Cd3Zn2Se5 (R3m), +1% biaxial strain in the (11-20) plane; GGA-PBEsol; volume: 26.1 Å³ per atom
SiSn (P3m1), -1% biaxial strain in the (11-20) plane; GGA-PBEsol; volume: 26.5 Å³ per atom
Pb2HfSnO6 (P4/mmm, #123), external pressure of 10 GPa; GGA-PBEsol; volume: 13.0 Å³ per atom
CdSnO3 (C2/m), -1% biaxial strain in the (001) plane; MACE-MPA-0 (machine-learned potential); volume: 14.4 Å³ per atom